{"formula": "CePtAl4Ge2", "sg": "R-3m", "case": "Vac(Al)^× (4-fold site), 32 atoms per supercell", "xc": "PBEsol", "mean outward shift of the defect site's first shell of neighbours [Å]": -0.042, "largest shift of a host atom [Å]": 0.163}
{"formula": "NiCu5Al2", "sg": "P4/mmm", "case": "Al(Cu)^× (next to 4 Al, 6 Cu and 2 Ni), 32 atoms per supercell", "xc": "r2SCAN", "mean outward shift of the defect site's first shell of neighbours [Å]": 0.015, "largest shift of a host atom [Å]": 0.129}
{"formula": "AuAgBiSe3", "sg": "P2_1/m", "case": "Vac(Ag)^×, 24 atoms per supercell", "xc": "r2SCAN", "remark": "doubtful: the cells may differ in a second way, such as a distortion that only some of them made, so their differences needn't come from the stated change", "mean outward shift of the defect site's first shell of neighbours [Å]": 0.237, "largest shift of a host atom [Å]": 1.049}
{"formula": "K2NiF6", "sg": "Fm-3m", "case": "neutral F vacancy, 36-atom cell", "xc": "HSE06", "mean outward shift of the defect site's first shell of neighbours [Å]": -0.106, "largest shift of a host atom [Å]": 0.279}
{"formula": "Ta3W3C2N4", "sg": "P3m1", "case": "Vac(Ta)^× (site 1 of 3), 48 atoms per supercell", "xc": "r2SCAN", "mean outward shift of the defect site's first shell of neighbours [Å]": 0.065, "largest shift of a host atom [Å]": 0.150}
{"formula": "Mg3Ru", "sg": "I4/mmm", "case": "Ru(Mg)^× (site 2 of 3), 32 atoms per supercell", "xc": "r2SCAN", "mean outward shift of the defect site's first shell of neighbours [Å]": -0.059, "largest shift of a host atom [Å]": 0.413}
{"formula": "Ga8P7As", "sg": "Cm", "case": "Vac(P)^× (site 7 of 7), 32 atoms per supercell", "xc": "r2SCAN", "mean outward shift of the defect site's first shell of neighbours [Å]": -0.156, "largest shift of a host atom [Å]": 0.625}
{"formula": "Hf5NbN6", "sg": "R32", "case": "Nb(Hf)^× (site 2 of 2), 48 atoms per supercell", "xc": "r2SCAN", "mean outward shift of the defect site's first shell of neighbours [Å]": -0.018, "largest shift of a host atom [Å]": 0.025}
{"formula": "Co3NiAl4", "sg": "P4/mmm", "case": "Vac(Ni)^×, 32 atoms per supercell", "xc": "r2SCAN", "remark": "doubtful", "mean outward shift of the defect site's first shell of neighbours [Å]": -0.074, "largest shift of a host atom [Å]": 0.074}
{"formula": "Y2PtAl6Ge4", "sg": "R-3m", "case": "Ge(Al)^× (next to 3 Ge and 1 Pt), 52 atoms per supercell", "xc": "r2SCAN", "mean outward shift of the defect site's first shell of neighbours [Å]": 0.023, "largest shift of a host atom [Å]": 0.065}
{"formula": "Rh5Ni2", "sg": "I4/mmm", "case": "Ni(Rh)^× (site 3 of 3), 35 atoms per supercell", "xc": "r2SCAN", "mean outward shift of the defect site's first shell of neighbours [Å]": -0.018, "largest shift of a host atom [Å]": 0.021}
{"formula": "Cd3ZnSe2Te2", "sg": "Pmm2", "case": "neutral Cd-on-Te antisite (next to 4 Cd), 32-atom cell", "xc": "HSE06", "mean outward shift of the defect site's first shell of neighbours [Å]": -0.038, "largest shift of a host atom [Å]": 0.752}
{"formula": "Pt2Cu", "sg": "P3m1", "case": "Pt(Cu)^× (next to 3 Cu and 9 Pt), 36 atoms per supercell", "xc": "r2SCAN", "mean outward shift of the defect site's first shell of neighbours [Å]": 0.028, "largest shift of a host atom [Å]": 0.034}
{"formula": "TaPdZn2", "sg": "P4/mmm", "case": "Zn(Ta)^×, 32 atoms per supercell", "xc": "r2SCAN", "mean outward shift of the defect site's first shell of neighbours [Å]": -0.021, "largest shift of a host atom [Å]": 0.060}
{"formula": "TaWMo2C4", "sg": "P3m1", "case": "Vac(Mo)^× (site 2 of 2), 32 atoms per supercell", "xc": "r2SCAN", "mean outward shift of the defect site's first shell of neighbours [Å]": 0.114, "largest shift of a host atom [Å]": 0.133}
{"formula": "Ag2AlTe3", "sg": "Cc", "case": "Vac(Te)^× (site 3 of 3), 36 atoms per supercell", "xc": "PBEsol", "mean outward shift of the defect site's first shell of neighbours [Å]": 0.970, "largest shift of a host atom [Å]": 1.586}
{"formula": "Sr2CaAu2", "sg": "P4/mbm", "case": "neutral Au vacancy, 40-atom cell", "xc": "r2SCAN", "mean outward shift of the defect site's first shell of neighbours [Å]": 0.058, "largest shift of a host atom [Å]": 0.135}
{"formula": "Mg2RuPt9", "sg": "P4/mmm", "case": "Vac(Mg)^×, 24 atoms per supercell", "xc": "r2SCAN", "mean outward shift of the defect site's first shell of neighbours [Å]": -0.038, "largest shift of a host atom [Å]": 0.073}
{"formula": "K4H3Cl", "sg": "Cmmm", "case": "neutral K vacancy (next to 1 Cl and 5 H), 48-atom cell", "xc": "r2SCAN", "mean outward shift of the defect site's first shell of neighbours [Å]": 0.239, "largest shift of a host atom [Å]": 0.362}
{"formula": "Ga3Al3NAs5", "sg": "Pm", "case": "Vac(As)^× (site 4 of 5), 24 atoms per supercell", "xc": "r2SCAN", "mean outward shift of the defect site's first shell of neighbours [Å]": -0.259, "largest shift of a host atom [Å]": 0.557}
{"formula": "IrNiSi", "sg": "P4/nmm", "case": "Ir(Ni)^×, 24 atoms per supercell", "xc": "r2SCAN", "mean outward shift of the defect site's first shell of neighbours [Å]": 0.051, "largest shift of a host atom [Å]": 0.079}
{"formula": "Sr3MgY3S8", "sg": "R-3m", "case": "neutral Sr vacancy, 30-atom cell", "xc": "r2SCAN", "mean outward shift of the defect site's first shell of neighbours [Å]": 0.075, "largest shift of a host atom [Å]": 0.126}
{"formula": "Hf2TiSe3Te3", "sg": "P3m1", "case": "Vac(Se)^× (site 3 of 3), 36 atoms per supercell", "xc": "r2SCAN+D3(BJ)", "mean outward shift of the defect site's first shell of neighbours [Å]": -0.004, "largest shift of a host atom [Å]": 0.033}
{"formula": "CsTlBr2", "sg": "R-3m", "case": "Vac(Cs)^×, 28 atoms per supercell", "xc": "r2SCAN", "mean outward shift of the defect site's first shell of neighbours [Å]": 0.252, "largest shift of a host atom [Å]": 0.257}
{"formula": "YSc4InN6", "sg": "P3m1", "case": "Vac(N)^× (site 6 of 6), 36 atoms per supercell", "xc": "r2SCAN", "mean outward shift of the defect site's first shell of neighbours [Å]": 0.062, "largest shift of a host atom [Å]": 0.138}
{"formula": "La2Ni2GeAs", "sg": "P-6m2", "case": "Ge(As)^×, 24 atoms per supercell", "xc": "r2SCAN", "mean outward shift of the defect site's first shell of neighbours [Å]": 0.007, "largest shift of a host atom [Å]": 0.007}
{"formula": "Ga2Al4P3Sb3", "sg": "P-4m2", "case": "Vac(Al)^× (site 1 of 2), 24 atoms per supercell", "xc": "r2SCAN", "mean outward shift of the defect site's first shell of neighbours [Å]": -0.220, "largest shift of a host atom [Å]": 0.392}
{"formula": "Zr6AuSn2", "sg": "P31m", "case": "Au(Sn)^×, 27 atoms per supercell", "xc": "r2SCAN", "mean outward shift of the defect site's first shell of neighbours [Å]": -0.034, "largest shift of a host atom [Å]": 0.075}
{"formula": "Ca2PtPd3Ga4", "sg": "P-4m2", "case": "Ga(Pd)^× (4-fold site), 30 atoms per supercell", "xc": "PBEsol", "mean outward shift of the defect site's first shell of neighbours [Å]": 0.046, "largest shift of a host atom [Å]": 0.066}
{"formula": "Co3In2O8", "sg": "C2/m", "case": "Vac(In)^×, 26 atoms per supercell", "xc": "r2SCAN", "mean outward shift of the defect site's first shell of neighbours [Å]": 0.118, "largest shift of a host atom [Å]": 0.174}
{"formula": "Cd2HgSeTe2", "sg": "P3m1", "case": "Hg(Cd)^× (next to 3 Se and 1 Te), 36 atoms per supercell", "xc": "r2SCAN", "mean outward shift of the defect site's first shell of neighbours [Å]": 0.022, "largest shift of a host atom [Å]": 0.059}
{"formula": "SnGeSeTe", "sg": "Pm", "case": "neutral Sn-on-Te antisite, 32-atom cell", "xc": "PBEsol", "mean outward shift of the defect site's first shell of neighbours [Å]": -0.062, "largest shift of a host atom [Å]": 0.076}